First-principles data

| formula | symmetry | case | functional | remark | result | observed |
|---|---|---|---|---|---|---|
| VTi<sub>2</sub>Hf<sub>2</sub>N<sub>5</sub> | I4mm, No. 107 | - | SevenNet-0 (machine-learned potential) | - | Hill-averaged shear modulus G<sub>H</sub> 101.6 GPa; aggregate Young's modulus Y (VRH) 271.1 GPa; single-crystal elastic constant C11 432.9 GPa; single-crystal elastic constant C12 293.1 GPa; single-crystal elastic constant C13 137.6 GPa; single-crystal elastic constant C33 466.1 GPa | - |
| Lu2TaNbO8 | P2 | - | SevenNet-0 (machine-learned potential) | doubtful: it relaxed to a cell whose proportions differ from the given one's by over 8% | bulk modulus B<sub>0</sub> 115 GPa | - |
| NiVSi | F-43m, No. 216 | neutral vanadium vacancy, 24-site supercell | DFT-PBE | - | average outward relaxation of the first-neighbor shell around the defect 0.066 Å; maximum displacement of a host atom from its unrelaxed position 0.066 Å | - |
| hcp Co(0001) surface | - | 7.9 Å thick film | DFT-PBEsol | - | mean nearest-neighbour (NN) spacing 2.383 Å; film thickness t from the outermost nuclear positions 5.871 Å; shortest interatomic contact 2.383 Å | - |
| MoWSSe<sub>3</sub> | P3m1, No. 156 | indium substitutional on molybdenum, substitution level 1/4 | DFT (LDA) | doubtful: it includes the strain energy of another functional's geometry | substitution energy E<sub>sub</sub> 4.9 eV | - |
| filled skutterudite Fe<sub>4</sub>LaSb<sub>12</sub> | - | - | DFT-PBEsol | doubtful: the smearing may have much effect on the result | DOS spin polarization near E<sub>F</sub> -45.12 %; largest atomic spin magnetic moment 0.362 μB | - |
| ferroelectric LiNbO3 | R3c | (11-20) surface, 10.4 Å film | DFT (LDA) | - | E<sub>vac</sub> − E<sub>CBM</sub> 3.9 eV | LiNbO3 (R3c): electron affinity = 1.5 eV |
| rutile SnO<sub>2</sub>(100) surface | P4<sub>2</sub>/mnm, No. 136 | 4.8 Å thick film | DFT-PBEsol | - | mean nearest-neighbour (NN) spacing 2.010 Å; film thickness t from the outermost nuclear positions 4.446 Å; shortest interatomic contact 2.004 Å | - |
| Zr<sub>2</sub>Si | I4/mcm, No. 140 | - | DFT (r2SCAN) | - | electronic DOS in a window of about ±0.4 eV centered on the Fermi energy 0.492 states/eV per atom | - |
| CuNiHf<sub>2</sub>(010) surface | Amm2, No. 38 | 4.8 Å thick film | optB88-vdW | doubtful: it includes the strain energy of another functional's geometry | E<sub>surf</sub> 2.0 J m⁻² | - |
| orthorhombic tridymite (SiO2) | C2221 | (110) surface, 4.4 Å film | DFT-PBE | - | E<sub>vac</sub> − E<sub>VBM</sub> 8.6 eV | SiO2 (amorphous): ionisation energy = 9.4 eV |
| WMoAl10 | P312 | neutral Al vacancy (site 2 of 5), 36-atom cell, from the pure elements | PET-MAD-S 1.6 (machine-learned potential) | - | formation energy 1.7 eV | - |
| D019 SnNi<sub>3</sub>(0001) surface | - | 6.4 Å thick film | DFT-PBE | - | mean nearest-neighbour (NN) spacing 2.564 Å; film thickness t from the outermost nuclear positions 4.594 Å; shortest interatomic contact 2.537 Å | - |
| Sb4S3Te3 | Cm | neutral S-on-Te antisite (site 2 of 3), 30-atom cell, from the pure elements | PBE+D3(BJ) | - | formation energy -0.2 eV | - |
| Al2O3 | R3m | Zn substituting for Al (5-fold site), 1 in 14 | DFT-PBE | - | unit-cell edge length a 3.050 Å; c-axis lattice parameter 17.66 Å; ⟨d⟩ from the doped site to its 5 NNs 1.967 Å; lattice volume change on a per-atom basis 1.961 % | - |
| zinc-blende GaAs | F-43m | neutral Ga interstitial, 32-atom cell, As-rich | DFT-PBE | - | formation energy 3.5 eV | - |